Simulation summary

r²SCAN gives the (100) face of Nb2Ti4CN5 (C2/m, No. 12) (9.1 Å thick film) a DOS near EF (about ±0.2 eV) of 0.444 states/eV per atom.
PBEsol predicts that the (100) face of RhNb (Pmma, No. 51) (20.4 Å thick film) has a DOS near EF (about ±0.2 eV) of 0.782 states/eV per atom.
PBEsol gives MnHf3N (Cmcm, No. 63) a DOS near EF (about ±0.2 eV) of 0.882 states/eV per atom, a VRH shear modulus G of 77.03 GPa, a Young's modulus E in the Hill approximation of 203.2 GPa, a Poisson's ratio (Voigt–Reuss–Hill average) of 0.319, a speed of sound (longitudinal, polycrystalline) of 4.684 km s⁻¹ and a transverse acoustic velocity vT in polycrystalline form of 2.414 km s⁻¹.
HSE06 predicts that the (10-10) face of Al3IrCa3Si2 (P-62m, No. 189) (17.8 Å thick film) has a DOS near EF (about ±0.2 eV) of 0.485 states/eV per atom.
HSE06 predicts that the (10-10) face of CoIrLa6 (R-3, No. 148) (5.9 Å thick film) has a DOS near EF (about ±0.2 eV) of 0.829 states/eV per atom.
HSE06 predicts that the (11-20) face of TaTiCN (R3m, No. 160) (9.2 Å thick film) (remark: doubtful) has a DOS near EF (about ±0.2 eV) of 0.180 states/eV per atom.
PBEsol predicts that the (100) face of Sn7Y3 (Cmmm, No. 65) (6.5 Å thick film) (remark: doubtful: the cells may differ in a second way, such as a distortion that only some of them made, so their differences needn't come from the stated change) has a DOS near EF (about ±0.2 eV) of 0.743 states/eV per atom.
PBEsol predicts that the (100) face of In5PAs4 (I4/mmm, No. 139) (4.0 Å thick film) has a DOS near EF (about ±0.2 eV) of 0.341 states/eV per atom.